triclinic CoZnF5 (space group P-1, no. 2) by r2SCAN+U -> E_f -2.30 eV per atom
orthorhombic AlBa3S4Br (space group Pnma, no. 62) by r2SCAN+rVV10 -> density of states effective mass for electrons 0.76 m₀, N_C (300 K) 1.7e+19 per cm³, ΔE to next CB 0.18 eV, effective mass of a hole (m*_h) 1.6 m₀, effective hole mass for density of states calculations 3.4 m₀, N_V (300 K) 1.6e+20 per cm³
CaCeCu2Ge2 (space group P-3m1) by r²SCAN -> Ge 4s PDOS per atom integrated over occupied states 1.5, E_F-referenced center of mass of the occupied Ge 4s partial DOS -8.51 eV, Ge 4p PDOS per atom integrated over occupied states 3.5, E_F-referenced center of mass of the occupied Ge 4p partial DOS -2.18 eV
Sr2AgZn4Si3 (space group P-4m2) by r²SCAN -> unscreened plasma energy of the conduction electrons 4.32 eV, minimum Drude plasma frequency over polarization directions 2.78 eV, lowest plasmon excitation energy 13.00 eV, solar-weighted absorptance of an optically thick sample 48 %, luminous transmittance T_lum for a 10 nm thin film 24 %, spectral width of the indefinite-permittivity range 0.20 eV
monoclinic FeCsP2S7 (space group C2, no. 5) by r2SCAN+rVV10 shifted to the HSE06 gap -> refractive index at 589 nm nearly normal to the ab plane 2.29, RI at 589 nm (along b) 2.59, refractive index at 589 nm in a direction 7° from the a axis 2.69
monoclinic Ag3LaSi2 (space group C2/m, no. 12) by r²SCAN -> average Bader charge of La 1.56 e, average Bader charge of Ag -0.25 e, average Bader charge of Si -0.40 e
orthorhombic Al3Cu2NiZr2Hf (space group Amm2, no. 38) by r²SCAN -> reflectivity (450 nm) 52 %, reflectivity (550 nm) 52 %, reflectivity (633 nm) 54 %, reflectivity (650 nm) 55 %
orthorhombic Sc4As3Te (space group Cmmm, no. 65) by r²SCAN -> worst-axis ρ_0λ 25.6 ×10⁻¹⁶ Ω m²
rhombohedral Sn2In3AgSe8 (space group R3m, no. 160) by r2SCAN+rVV10 -> bulk modulus B 54 GPa
monoclinic V2In2O7 (space group Cm, no. 8) by HSE -> largest unsigned sphere-projected magnetic moment among vanadium sites 0.79 Bohr magnetons
tetragonal AlFeMg30O32 (space group P4/mmm, no. 123) by r2SCAN+U -> atomic volume 9.3 Å³ per atom
monoclinic Ta4BS5 (space group C2/m, no. 12) by r²SCAN -> mean Bader atomic volume of tantalum 12.5 Å³, mean Bader atomic volume of boron 12.0 Å³, mean Bader atomic volume of sulfur 22.7 Å³